Simulation summary

- free-standing InSe monolayer with Nb at the In site: HSE06 (remark: such sites, shapes and spins missed their lab check) net spin moment (charge +2) 0.0 μB, distance from the Nb atom to its nearest neighbour, Se (charge +2) 2.37 Å, Bader charge of the Nb atom (charge +2) 1.47 e, net spin moment (charge +1) 1 μB, distance from the Nb atom to its nearest neighbour, Se (charge +1) 2.41 Å, Bader charge of the Nb atom (charge +1) 1.40 e
- near-interfacial O vacancy in the Al2O3/GaAs(001) heterostructure (As-terminated substrate), 2.2 Å into the amorphous Al2O3 from interface 1, the upper As-terminated (001) face of GaAs against Al2O3, at a site bonded to 4 Al: HSE06 (remark: one site in one model) net spin moment (charge state +2) 0.00 μB, shortest distance across the vacancy, Al-Al (charge state +2) 2.95 Å
- phosphorus substituting for silicon with added hydrogen close to the interface between Si4O5N2 and Si(001), 7.7 Å into the Si from interface 1: HSE06 (remark: one site in one model) net spin moment (charge state 0) 0.00 μB
- near-interface Sn_Ga plus H in an a-Al2O3/a-InGaZnO4 stack, 2.5 Å into the amorphous InGaZnO4 from interface 2: HSE06 (remark: one site in one model) net spin moment (charge state +1) 1 μB, largest Hirshfeld spin of one atom, on Sn (charge state +1) 0.41 μB
- interstitial O near the a-HfO2/a-SiO2 interface, 6.0 Å into the amorphous HfO2 from interface 1, bonded to 2 O at charge +2, bonded to 3 Hf at charge -2: HSE06 (remark: one site in one model) net spin moment (charge state +1) 1 μB, length of the O atom's shortest bond, to O (charge state +1) 1.304 Å, intrinsic atomic orbital (IAO) charge of the O atom (charge state +1) -0.22 e, largest Hirshfeld spin of one atom, on O (charge state +1) 0.47 μB
- one F atom on free-standing monolayer h-BN with a 21.8° tilt grain boundary of pentagons and heptagons containing N–N bonds, the relaxed defect's two sides differ, and one is called the upper, where it lands from below: rev-vdW-DF2 on r2SCAN+rVV10 geometries net spin moment 1 μB
- C vacancy with added 3 H near the interface of SiO2 on the polar faces of 4H-SiC, 3.8 Å into the 4H-SiC from interface 1, the Si face, (0001), of 4H-SiC against SiO2: HSE06 (remark: one site in one model) net spin moment (charge state 0) 1 μB, largest Hirshfeld spin of one atom, on Si (charge state 0) 0.17 μB
- O vacancy decorated with 2 F atoms near the amorphous ZrO2/amorphous SiO2 interface, 1.2 Å into the amorphous ZrO2 from interface 1: HSE06 (remark: one site in one model) net spin moment (charge state 0) 0.00 μB
- N vacancy near the interface of SiO2 on Si3N4 (model 2), 0.4 Å into the amorphous SiO2 from interface 2, at a site bonded to 3 Si: HSE06 (remark: one site in one model; the defect moves or rebonds away from this site) net spin moment (charge state -1) 0.00 μB, shortest distance across the vacancy, Si-Si (charge state -1) 2.32 Å
- nitrogen on the oxygen site near the Al2O3/GaN(0001) interface, 1.8 Å into the amorphous Al2O3 from interface 2, the N face, (000-1), of GaN against Al2O3, at a site bonded to 3 Al: HSE06 (remark: one site in one model) net spin moment (charge state +2) 1 μB, length of the N atom's shortest bond, to O (charge state +2) 1.361 Å, intrinsic atomic orbital (IAO) charge of the N atom (charge state +2) -0.32 e, largest Hirshfeld spin of one atom, on N (charge state +2) 0.63 μB
- near-interface Fe_In plus H in an a-HfO2/a-In2O3 stack, 3.0 Å into the amorphous In2O3 from interface 1: HSE06 (remark: one site in one model) net spin moment (charge state +4) 4 μB, largest Hirshfeld spin of one atom, on Fe (charge state +4) 3.54 μB
- W on Ga's site with added H near the interface of amorphous SiO2 on amorphous InGaZnO4 (model 2), 1.8 Å into the amorphous InGaZnO4 from interface 1: HSE06 (remark: one site in one model) net spin moment (charge state 0) 0.00 μB